DFT results

| crystal | space group | case | functional | result |
|---|---|---|---|---|
| orthorhombic CuNiLa2Si4 | Amm2, orthorhombic | neutral copper antisite on the silicon site (site 1 of 4), 32-site supercell | HSE06 | density of states within about 0.4 eV of the Fermi level 0.282 states/eV per atom |
| (001)-oriented monoclinic Ag2Pd5 surface | C2/c, monoclinic | 10.7 Å thin film | PET-OMat-S (machine-learned potential) | surface energy 1.4 J/m2 |
| monoclinic Y3MgO | C2/m, monoclinic | - | r²SCAN | density of states within about 0.4 eV of the Fermi level 0.600 states/eV per atom |
| Sr2NiRu3Ge4 | C222 | - | MACE-MPA-0 (machine-learned potential) | shear modulus (Hill average) 44.99 GPa; Young's modulus (Hill average) 113.1 GPa; highest zone-centre vibration of the computed cell 242.6 cm⁻¹; Poisson's ratio (Hill average) 0.257; longitudinal speed of sound in a polycrystal 4.439 km/s; transverse speed of sound in a polycrystal 2.538 km/s |